DFT results

When V4ZnSi3 in I4/mcm is calculated with r²SCAN, the maximum atomic magnetic moment μ_max is 0.95 Bohr magnetons, the saturation magnetization is 0.00 T, the spin polarization ratio at the Fermi energy (absolute value) is 0.00 % and the E(lowest non-FM order) − E(FM) is -16 meV per magnetic atom.